Simulation summary

| crystal | space group | theory | remark | result |
|---|---|---|---|---|
| B2NaNbO6 | No. 148 | AM05 | doubtful | hole effective mass m_h* harmonically averaged over directions 1.875 m₀ |
| AuGe2Li | No. 187 | SOGGA | - | calculated energy gap 0.00 eV |